First-principles data

Compound  Method  Remark  Surface reaction energy ΔE, each adsorbate in its own cell [eV]
*Ru(CH2CHCH2)2 + *O → *Ru(CH2CHCH2)(CH2CCH2) + *OH on Ru(0001)  r2SCAN+rVV10//rev-vdW-DF2  this method puts whole depositions too far uphill  0.36
the reaction CHCHCHCHC* → CHCHC* + C2H2* on Mo(321)  r2SCAN+rVV10//rev-vdW-DF2  not checked against measurements  -0.65